Simulation summary

- Al(CH3CH(CH2)CH3)2I adsorbed on Al-terminated θ-CuAl2(001): rev-vdW-DF2 shortest aluminum-aluminum bond from adsorbate to surface 2.82 Å, d_min(I–Al), adsorbate I to surface Al 2.80 Å, maximum Al-C bond length within the adsorbate 2.02 Å, d_C–C of the adsorbed species 1.53 Å, Al-I bond length of the adsorbed species 2.75 Å
- AlBrI/Al₃Sc(111) with mixed Al/Sc termination: rev-vdW-DF2 shortest aluminum-aluminum bond from adsorbate to surface 2.65 Å, d_min(Al–Sc), adsorbate Al to surface Sc 2.99 Å, d_min(I–Sc), adsorbate I to surface Sc 3.02 Å, Al-Br bond length of the adsorbed species 2.29 Å, Al-I bond length of the adsorbed species 2.67 Å
- Al(CH₃)₂Cl on the Al-terminated (100) surface of RuAl: rev-vdW-DF2 shortest aluminum-aluminum bond from adsorbate to surface 2.59 Å, d_min(Al–Ru), adsorbate Al to surface Ru 2.59 Å, d_min(C–Al), adsorbate C to surface Al 2.26 Å, d_min(Cl–Al), adsorbate Cl to surface Al 2.40 Å, maximum Al-C bond length within the adsorbate 2.13 Å, Al-Cl bond length of the adsorbed species 2.35 Å
- Al(N(CH₃)₂)2Cl adsorbed on the Al-terminated γ-TiAl(110) surface: rev-vdW-DF2 shortest aluminum-aluminum bond from adsorbate to surface 2.78 Å, d_min(Al–Ti), adsorbate Al to surface Ti 2.87 Å, d_min(N–Al), adsorbate N to surface Al 2.01 Å, Al-N bond length of the adsorbed species 2.01 Å, C-N bond length of the adsorbed species 1.48 Å, Al-Cl bond length of the adsorbed species 2.20 Å
- Al(C₂H₅)₃ on the Al-terminated (110) surface of Al₃Ta: rev-vdW-DF2 (remark: some starts fell apart, so it may be short-lived) shortest aluminum-aluminum bond from adsorbate to surface 2.60 Å, d_min(Al–Ta), adsorbate Al to surface Ta 2.78 Å, d_min(C–Al), adsorbate C to surface Al 2.13 Å, maximum Al-C bond length within the adsorbate 2.46 Å, longest intra-adsorbate C-C bond length 1.54 Å